Computed values

With rev-vdW-DF2, we obtain for SnCl₄ on clean NiAl(110) (undissociated, 1.08 molecules/nm²) (remark: partly dissociated, with a bond stretched by over 18%; at best metastable, as a reacted form is lower in r2SCAN+rVV10) a length of the shortest adsorbate-to-surface Sn-Ni bond of 2.64 Å.